Within RPBE, Bi at a substitutional site paired with C at a substitutional site in Ge (at the measured lattice, charge +1, C3v symmetry, local vibrational mode: the highest of 2, 2-fold degenerate) is found to have a harmonic wavenumber for a supercell of 64 lattice sites with single-k-point sampling of 544 cm⁻¹.
A Zn atom (neighbours O at 1.85, 1.89, 2.07 and 2.13 Å; nearest metal Zn at 2.75 Å) in amorphous multicomponent oxide with In, Ga and Zn cations in a mole ratio of 2:3:1 (defect-free, quenched sample 8) was studied in r²SCAN ΔSCF (remark: not checked against measurements; a learned potential made the glass), where its XPS chemical shift ΔE<sub>b</sub> of the Zn 2p level relative to its mean in the defect-free film equals 0.24 eV.
the Cu(acac)2* → Cu(CH<sub>3</sub>C(O)CHC(CH<sub>2</sub>)O)(acac)* + H* step on Al-terminated θ-CuAl<sub>2</sub>(001) with 5.5 C<sub>2</sub>H<sub>5</sub> per 100 Å² preadsorbed (1.83 nm² cell, acac: acetylacetonate) was studied in RPBE//rev-vdW-DF2 (remark: the surface itself rearranges; the layer rearranges into a higher form than its reference, and a lower one may exist; an adsorbed state may be short-lived; it may split as it lands; the reactant is unbound in this method, so this means little), where its E<sub>a</sub> from the adsorbed reactant equals 1.14 eV.
polar orthorhombic Hf<sub>0.5</sub>Zr<sub>0.5</sub>O<sub>2</sub> whose cation sites are 6.25% Gd and 3.12% Ge, with 1.56% of the O sites vacant to compensate (stress-free, one quasi-random Zr15Hf14Gd2GeO63 cell, single domain, axis 1 the long one and 3 along the polarization as counted from fluorite) was studied in r²SCAN (remark: not checked against measurements; functionals disagree widely), where its piezoelectric coefficient e<sub>33</sub> equals -0.90 C/m2.
Within r²SCAN, polar orthorhombic (Pca21) Hf0.5Zr0.5O2 with Y on 6.25% of the cation sites and W on 3.12% of the cation sites (stress-free, one quasi-random Zr15Hf14Y2WO64 cell) (remark: not checked against measurements) is found to have a mean optical dielectric constant of 4.89.
Within r²SCAN+rVV10, the etch step (*N)(*O)2Si(NH2) + H2O(g) → (*N)(*O)Si(NH2)(OH) + *OH (H2O breaking the Si-O back bond) on amorphous Si<sub>2</sub>N<sub>2</sub>O with NH<sub>2</sub>, OH and NH surface densities of 1.7, 3.4 and 3.4 nm⁻², respectively (at the Si that starts bonded to O at 1.63, O at 1.64, N at 1.71 and N at 1.72 Å, whose 1.63 Å bond breaks, 1.18 nm² cell) (remark: its edge-sharing tetrahedra may be unusually reactive; one patch of a glass that a learned potential made; one site of one small amorphous model; the surface is metastable, as it has a lower form) is found to have a bond length d_Si–O in the product for the bond formed in the reaction of 1.65 angstrom and a bond length d_O–H in the product for the bond formed in the reaction of 0.96 angstrom.
Within r²SCAN ΔSCF on r²SCAN+rVV10 geometries, a C atom (in a molecule with no bond to the surface; bonded to 2 O and C) of intact adsorbed tBuCOOH on α-Al<sub>2</sub>O<sub>3</sub> (0001) (hydroxylated, bridging OH: 15.3 nm⁻²) (coverage 0.73 per nm²) (remark: not checked against measurements) is found to have an initial-state part of the C 1s shift (relative to C bonded to 2 O and C in gaseous tBuCOOH) of -0.37 eV.
Within rev-vdW-DF2, CH<sub>3</sub>CH(CH<sub>3</sub>)NH<sub>2</sub>_ads → CH<sub>3</sub>CH(CH<sub>2</sub>)NH<sub>2</sub>_ads + H_ads on aluminum-terminated NiAl(100) (remark: this method missed its lab check) is found to have an E<sub>a</sub> from the adsorbed reactant of 1.00 eV and an energy of the activated complex relative to the reactant in the gas phase of -0.51 eV.
gaseous Mn(CF3)(CO)5 (name: pentacarbonyl(trifluoromethyl)manganese) was studied in ωB97M-V//ωB97X-D3(BJ), where its proportion of Mn 3d character in the extra electron's orbital at the fragmented anion geometry equals 45 %, its proportion of C 2p character in the extra electron's orbital at the fragmented anion geometry equals 28 %, its proportion of O 2p character in the extra electron's orbital at the fragmented anion geometry equals 14 %, its proportion of C 2s character in the extra electron's orbital at the fragmented anion geometry equals 6 %, its fraction of the fragmented anion's excess-electron orbital lying outside the occupied free-atom shells equals 5 % and its root-mean-square (RMS) radius of the attached electron's orbital in the fragmented anion equals 1.8 angstrom.
self-trapped holes (a peroxide at charge +2) in amorphous Ga-Zn oxide (Ga:Zn = 1:5) (on atoms within a few Å of an O site at the top of the valence band, originally bonded to Zn at 1.90 Å, Zn at 1.98 Å, Zn at 1.98 Å, Zn at 2.01 Å, Fermi level at the conduction band minimum, against the perfect film) was studied in HSE06 (relaxed in HSE06) (remark: a learned potential made the glass; not checked against measurements, and a related check on crystals missed; one site in one model; includes a lasting rearrangement of the glass), where its ΔE<sub>f</sub> (charge +1) equals 2.04 eV.
gaseous TiCl4(OMe2) (name: tetrachloro(dimethyl ether)titanium) was studied in G0W0@ωB97X-D3(BJ)//ωB97X-D3(BJ) (remark: not checked against measurements), where its ionization energy of occupied level 13, counted from the highest, degenerate levels grouped equals 17.6 eV, its ionization energy of occupied level 14, counted from the highest, degenerate levels grouped equals 22.4 eV, its ionization energy of occupied level 15, counted from the highest, degenerate levels grouped equals 24.4 eV, its ionization energy of occupied level 16, counted from the highest, degenerate levels grouped equals 24.6 eV, its ionization energy of occupied level 17, counted from the highest, degenerate levels grouped equals 25.0 eV and its ionization energy of occupied level 18, counted from the highest, degenerate levels grouped equals 33.2 eV.
Within rev-vdW-DF2, Ni(cyclo[C(CHCH3)CHCHCHCH]) adsorbed on Ni-terminated δ-Ni2Si(100) (axes b < a < c) precovered with 15.3 Si per nm² (1.05 nm² cell) (remark: this method missed its lab check on clean surfaces) is found to have an E<sub>form</sub> (ref. Ni(s), CH<sub>4</sub>(g), H<sub>2</sub>(g)) of 5.80 eV.